{"formula": "K3Li2CuF8", "sg": "P-3m1, No. 164", "xc": "r²SCAN", "V/N [Å³ per atom]": 14.0}